DFT results

AM05 predicts that Bi(Te) (site 2 of 2) in orthorhombic Cd₄STe₃ (space group Amm2) (1 in 12) (remark: doubtful: it includes the strain energy of another functional's geometry) has an energy of substitution of 2.03 eV. r²SCAN predicts that a neutral Ni vacancy in SrPdNiSb2 (space group P4/nmm) (30-atom cell) has a N(E) within ~0.4 eV of EF of 0.525 states/eV per atom. SCAN+rVV10 gives a neutral S vacancy in Pt3S4Te2 (space group C2/m) (27-atom cell, from the pure elements) (remark: doubtful: it includes the strain energy of another functional's geometry) an energy of formation of 2.21 eV. LDA predicts that the (010) surface plane of orthorhombic Pt₂KRbO₄ (space group Amm2) (7.1 Å film) (remark: doubtful: it includes the strain energy of another functional's geometry) has a surface energy per unit area of 0.33 J/m^2.